Simulation summary

- Hg5Se4Te (R3m): r2SCAN+SOC V/N 30.4 Å³ per atom
- Ce2N2S (P-3m1): PBEsol elastic tensor component C33 186.6 GPa, elastic tensor component C44 76.79 GPa, isotropic Poisson ratio (VRH) 0.282, polycrystalline longitudinal sound velocity 5.650 km/s, polycrystalline shear wave velocity 3.112 km/s, θ_D from elastic constants 399.8 K
- rhombohedral C1 Ga1 Ta2 (R-3m, No. 166): PBEsol density of states within about 0.2 eV of the Fermi energy 0.455 states/eV per atom, ⟨v_F⟩ 5.039 10⁵ m/s, Voigt–Reuss–Hill shear modulus 74.71 GPa, E_Hill 199.0 GPa, intraband plasma frequency ω_p (isotropic average) 5.209 eV, intraband plasma frequency ω_p (E ∥ ab) 5.300 eV
- monoclinic S1 Se1 Te1 Zn3 (Cc, No. 9): SevenNet-0+D3(BJ) (machine-learned potential) V/N 23.3 Å³ per atom